DFT results

amorphous indium zinc oxide with an atomic In:Zn ratio of 2:1, In atom (with a share of the trapped electrons; neighbours O at 2.16, 2.17 and 2.20 Å; nearest metal In at 3.33 Å; 1.71 Å from the defect) at an O vacancy (charge 0; the missing O was bonded to 3 In; nearest metals In at 1.7 Å, In at 1.8 Å, In at 2.8 Å, In at 3.3 Å and In at 3.7 Å) / r2SCAN (remark: not checked against measurements; a learned potential made the glass; with the core hole its sign may differ) / initial-state In 1s core-level binding energy shift relative to the In average in the defect-free film 0.53 eV / change in the atom's initial-state In 1s binding energy on introducing the defect 0.28 eV
gaseous Al(SH)⁻, doublet, anion of: (sulfanyl)aluminium / ωB97X-D3(BJ) (remark: more diffuse functions might bind the anion more) / vibrational zero-point energy 0.223 eV
Mg solute atom in the Σ7 (321)/[-111] symmetric tilt GB in face-centred cubic Cu, one solute atom per 0.96 nm² / PBEsol (remark: only its sign in r2SCAN was checked against measurements) / Rice-Wang change in cleavage work per impurity atom (negative when embrittling), impurity left in place on cleavage -0.04 eV
gaseous MoH(O)(OH)I2 / ωB97X-D3(BJ) / μ_tot 2.35 D
SrSnO3 in its perovskite form, (001) film at +2% biaxial strain, space group Pnma / DD-PBE0 on r2SCAN+rVV10 geometries (remark: not checked against measurements) / theoretical energy gap 3.80 eV
SiH4 adsorbed on the clean Al(111) surface, coverage 0.91 per nm², intact / rev-vdW-DF2 (remark: the same calculation in r2SCAN+rVV10 missed its lab check) / energy of adsorption, negative when adsorption is favorable -0.20 eV
AgMo6Se8 Chevrel phase, r2SCAN structure / r2SCAN + Boltzmann transport with a constant mean free path (remark: this method missed its lab check) / nH(295 K) from the magnitude of the mean Hall coefficient 1.98 ×10²² cm⁻³ / Hall mobility per nanometre of carrier mean free path (T = 295 K) 0.815 cm² V⁻¹ s⁻¹
non-crystalline HfO2 with 6.7 surface OH groups per square nanometer, reaction C4H7O2* + H* → C3H8 + CO2* at a full inhibitor layer of butanoic acid (bound by nPrCOOH + OH* → C4H7O2* + H2O; 5.0 per nm²), 1.19 nm² cell / transition-state theory on optB88-vdW//r2SCAN+rVV10 (remark: r2SCAN+rVV10 missed its lab check on layers' densities and losses; one patch of a glass that a learned potential made; with estimated vibrations) / log10 of the first-order rate constant of the forward reaction in s⁻¹ at 250 °C -14.3
SrAuSi3 in I4mm, r2SCAN structure / LAK / specific Sharvin conductance, (001) plane 0.174 ×10¹⁵ S/m² / specific Sharvin conductance, (100) plane 0.476 ×10¹⁵ S/m² / specific Sharvin conductance, (110) plane 0.490 ×10¹⁵ S/m² / specific Sharvin conductance, (101) plane 0.445 ×10¹⁵ S/m² / specific Sharvin conductance, (111) plane 0.473 ×10¹⁵ S/m²
amorphous SiBCN with 8% H (modelled as Si28B24N54C8H10), reaction B-C + NH3 → B-NH2 + H-C of one molecule with one B-C bond, at one 1.55 Å bond picked as typical, with the attacked B bonded to 2 N and 1 C, and the leaving C to 2 B and 2 Si at angles of 99°, 111° and 118° to the bond / r2SCAN on r2SCAN+rVV10 geometries (remark: not checked against measurements; the glass is a bond-switching model; other bonds change too; this glass's gap and easiest reactions may be those of defects) / energy of the unreacted molecule adjacent to the bond vs. the isolated molecule and guest-free glass -1.02 eV
gas-phase reaction Co(acac)(C2H4)2 → Co(acac)(C2H4) + C2H4, acac: acetylacetonato / a collision-limit estimate on PBE0-D3(BJ) (remark: not checked against measurements; a ground state's spin is unsure) / upper bound on log10(k∞/s⁻¹) at 200 °C 12.5
clean alpha-phase Al2O3(0001) substrate after HI adsorption, coverage 0.73 per nm², intact / HSE06-D3//r2SCAN+rVV10 (remark: not checked against measurements; at best metastable, as a reacted form is lower in r2SCAN+rVV10) / energy of adsorption, negative when adsorption is favorable -0.69 eV
a rearranged form of hydroxylated hexagonal La2O3(0001), with OH, after replacing 2.5 OH per nm² by F, 1.20 nm² cell / r2SCAN+rVV10 / energy of the highest occupied electronic state in the slab's upper half, with the vacuum level at zero -4.59 eV / conduction band edge of the slab's upper half on the absolute (vacuum) scale -0.65 eV
gas-phase reaction SeH → Se + H / ωB97M-V//PBE0-D3(BJ) / ΔH_diss(298 K) of the bond 312.3 kJ/mol / ΔG (298 K, 1 bar) 287 kJ/mol / ΔG (500 K, 1 bar) 268 kJ/mol / ΔG (700 K, 1 bar) 249 kJ/mol
amorphous InGaZnO4 with a low mass density of 5.24 g cm⁻³, In atom (bonded to 5 O; 2.64 Å from the defect) at an O vacancy holding two H (charge +2; as one H on metal and a hydroxyl; the missing O was bonded to 2 In and 2 Zn; nearest metals In at 2.0 Å, In at 2.2 Å, Zn at 2.2 Å, Zn at 2.3 Å and Ga at 3.4 Å) / r2SCAN (remark: such values missed their lab check, which had only other elements; a learned potential made the glass) / indium-115 quadrupolar coupling C_Q -220 MHz / EFG asymmetry parameter η 0.87
non-crystalline SiO2 with 4.1 surface OH per nm², reaction O-H* + O-Co(C5H5)* → (O)2Co* + CpH (later ligand exchange; following O-H* + CoCp2 → O-Co(C5H5)* + CpH; the grafted Co is bonded to one O and one OH of the surface), 1.45 nm² cell / ωB97M-V//r2SCAN+rVV10 (remark: r2SCAN+rVV10 missed its lab check on barriers; a spin crossing wasn't calculated; one patch of a glass that a learned potential made) / activation energy Ea 0.95 eV / ΔE‡_rev (adsorbed products) 0.58 eV / ΔE‡_overall, largest rise from any state to a subsequent one, desorption step included 1.49 eV
orthorhombic Hf0.5Zr0.5O2(100) on amorphous SiO2, O atom (bonded to 1 Zr at 1.89 Å and 1 Hf at 1.94 Å with an angle of 124°; 5.1 Å from the defect's centre; 0.1 Å into the orthorhombic Hf0.5Zr0.5O2 from the interface) at an O vacancy (charge 0; 0.7 Å into the amorphous SiO2 from the interface) in a stack / HSE06 ΔSCF (remark: atoms' shifts narrowly missed their lab check; one small model of the interface; the alloy is an ordered stand-in; atoms move off their sites; not converged with the cell's size) / XPS binding-energy shift of O 1s from the same atom's defect-free value -1.78 eV
scandium trialuminide (Al3Sc) in Pm-3m, unsupported (111) film with a thickness of 0.71 nm, made, 3 atomic layers, with 3.5 N atoms/nm² adsorbed in an ordered layer on the top face, 300 K, current along [10-1] / PBEsol on rescaled r2SCAN geometries (remark: not checked against measurements) / ballistic electrical conductance per unit width with a rigid -0.2 eV shift of the Fermi level 3.90 G₀/nm / ballistic electrical conductance per unit width with a rigid -0.1 eV shift of the Fermi level 3.52 G₀/nm / ballistic electrical conductance per unit width with a rigid +0.1 eV shift of the Fermi level 3.01 G₀/nm / ballistic electrical conductance per unit width with a rigid +0.2 eV shift of the Fermi level 3.55 G₀/nm
I2 stacking fault on (0001) in a random wurtzite Al0.917Y0.083N alloy, without segregation / r2SCAN / fault-normal expansion 0.085 Å
amorphous indium gallium oxide with an atomic In:Ga ratio of 1:1, hydroxyl's O at interstitial H (charge +1) / r2SCAN ΔSCF (remark: a learned potential made the glass; without the cell's charged background, about 0.2 eV higher per unit of positive charge; some sites include a lasting rearrangement of the glass) / average O 1s binding energy shift of 16 sites with respect to the O average in the defect-free film 1.31 eV / XPS binding-energy shift of O 1s from the oxygen average in the defect-free film (lowest value among 16 sites) 0.53 eV / O 1s core-level binding energy shift relative to the O average in the defect-free film (maximum over 16 sites) 2.12 eV / site-averaged O 1s CLS in 2-fold indium coordination (3 sites, site BE minus mean O BE in the defect-free film) 1.04 eV / chemical shift of the O 1s binding energy with respect to its average in the defect-free film, averaged over the 5 O atoms bound to 2 In and 1 Ga 1.57 eV / site-averaged O 1s CLS in 3-fold indium coordination (3 sites, site BE minus mean O BE in the defect-free film) 1.41 eV
Ru(0001) (clean surface), reaction aniline → C6H6N* + H* (by C-H scission), 1.01 nm² cell, gas at 10 Pa / transition-state theory on r2SCAN+rVV10 (remark: this method missed its lab check on sticking probabilities; assumes that the H is carried off) / log10(net TOF / s⁻¹) at 150 °C, without competing reactions 3.5 / log10(net TOF / s⁻¹) at 250 °C, without competing reactions 4.3 / log10(net TOF / s⁻¹) at 350 °C, without competing reactions 4.3 / log10(net TOF / s⁻¹) at 450 °C, without competing reactions 4.3
transition state of the gas-phase oxidative addition IrCp(CO) + H2O → IrHCp(OH)(CO), singlet path / ωB97X-D3(BJ) / unsigned imaginary frequency νi 1303 cm-1 / Hirshfeld charge of the first reactant fragment 0.06 e
dissociation of adsorbed AlClI3 into adsorbed AlClI2 and I on the Al/Rh-terminated RhAl(110) surface / harmonic transition-state theory on rev-vdW-DF2 (remark: this method missed its lab check on barriers; a pose with a barely broken bond is lower; the saddle is mainly another motion than the bond's breaking; further bonds break past the saddle) / log10 of the reverse reaction rate per site in s⁻¹ at unit coverages and 300 °C 4.7
dissociation of adsorbed SiHF2 into adsorbed SiHF and F on the Ni/Si-terminated NiSi(111) surface / r2SCAN+rVV10//rev-vdW-DF2 (remark: not checked against measurements) / energy of reaction with all species adsorbed separately -0.48 eV